Computed values

compound; symmetry; case; method; remark; result
Ca4P2O; I4/mmm; -; DFT (PBE); -; "softest optical mode frequency at q = 0 (negative if unstable) 94.78 cm-1; average electronic part of the relative permittivity 7.502; polarization-averaged long-wavelength refractive index 2.739"
wurtzite CdSe; -; -; r2SCAN+SOC; -; softest optical mode frequency at q = 0 (negative if unstable) 33.94 cm-1
CuGaBTe4; I-4; -; AM05; -; softest optical mode frequency at q = 0 (negative if unstable) 64.70 cm-1
SiMoN2; P3m1; -; PET-OMat-S (machine-learned potential); -; softest optical mode frequency at q = 0 (negative if unstable) 166.7 cm-1
ordered Ge0.25Si0.75O2; Immm, #71; at 2 GPa; DFT (PBEsol); -; softest optical mode frequency at q = 0 (negative if unstable) 195.9 cm-1
NbWIr2O8; Pm; -; MACE-MPA-0 (machine-learned potential); doubtful: it relaxed to a cell whose proportions differ from the given one's by over 8%; softest optical mode frequency at q = 0 (negative if unstable) -110.9 cm-1
AgNbO3; Pm-3m, #221; -; LAK; -; softest optical mode frequency at q = 0 (negative if unstable) -256.2 cm-1
monoclinic HNaO; -; +1.5% [010] uniaxial strain; DFT (PBEsol); -; softest optical mode frequency at q = 0 (negative if unstable) -343.9 cm-1
orthorhombic BCr; -; +1% [010] uniaxial strain; DFT (r2SCAN); -; softest optical mode frequency at q = 0 (negative if unstable) 282.6 cm-1
CoRu3Si8; R-3m, #166; -; PET-OMat-S (machine-learned potential); -; softest optical mode frequency at q = 0 (negative if unstable) 73.62 cm-1
Mg3Hg2ZnSe6; P3m1; -; DFT (PBE); -; softest optical mode frequency at q = 0 (negative if unstable) 17.98 cm-1
InLiO2; R-3m, #166; +0.75% [0001] uniaxial strain; PBE+D3(BJ); -; softest optical mode frequency at q = 0 (negative if unstable) 124.3 cm-1
LuO4Ta; P-4m2, #115; -; MACE-MPA-0 (machine-learned potential); -; softest optical mode frequency at q = 0 (negative if unstable) -123.3 cm-1
AgAu4La2Pb; R-3m, #166; -; MACE-MPA-0 (machine-learned potential); -; softest optical mode frequency at q = 0 (negative if unstable) 27.09 cm-1
cubic O3W; -; -; DFT (PBE); -; softest optical mode frequency at q = 0 (negative if unstable) -279.4 cm-1
N4PbSi2; I-42d, #122; -; DFT (r2SCAN); -; "softest optical mode frequency at q = 0 (negative if unstable) 111.7 cm-1; average electronic part of the relative permittivity 6.628; polarization-averaged long-wavelength refractive index 2.575"
L21 CuRh2Sn; -; +3.6% equibiaxial strain in (001); DFT (r2SCAN); -; softest optical mode frequency at q = 0 (negative if unstable) 144.1 cm-1
2H-AgGaO2; -; -; DFT (PBE); -; softest optical mode frequency at q = 0 (negative if unstable) 37.24 cm-1
Ge2Ir3La; P6/mmm, #191; +1.5% [1-100] uniaxial strain; DFT (PBEsol); -; softest optical mode frequency at q = 0 (negative if unstable) 47.15 cm-1
hexagonal close-packed Ru; -; under biaxial strain of -3.6% in the (11-20) plane, other dimensions fixed; WC; -; softest optical mode frequency at q = 0 (negative if unstable) 228.0 cm-1
Na2O6SbTa; R-3, #148; -; DFT (PBE); -; softest optical mode frequency at q = 0 (negative if unstable) 80.32 cm-1
chalcopyrite AgGaSe2; -; -; DFT (LDA); -; softest optical mode frequency at q = 0 (negative if unstable) 16.34 cm-1
O3SrTi; R3m, #160; -; MACE-MPA-0 (machine-learned potential); -; softest optical mode frequency at q = 0 (negative if unstable) 105.2 cm-1
Ge3N4; I-43d, #220; -; DFT (PBEsol); -; "softest optical mode frequency at q = 0 (negative if unstable) 143.5 cm-1; average electronic part of the relative permittivity 5.819"